step in which adsorbed CH2CCHC and adsorbed O react to give adsorbed CHCCHC and adsorbed OH on Ru(0001) | optB88-vdW//rev-vdW-DF2 (remark: not checked against measurements) | reaction energy with each species adsorbed separately 0.53 eV
bare Mo(110) slab, reaction RuO4 → Ru* + O* + O* + O* + O*, 1.12 nm² periodic slab model | rev-vdW-DF2//r2SCAN+rVV10 (remark: not checked against measurements) | reaction energy from the separated reactants to the adsorbed products, with the surface annealed -12.92 eV